SnMgH₆ (space group R-3)
functional: r²SCAN
enthalpy of formation: 0.16 eV per atom

CdTi₄C₂As (space group P-6m2)
functional: LDA
remark: doubtful: it includes the strain energy of another functional's geometry
enthalpy of formation: -0.78 eV per atom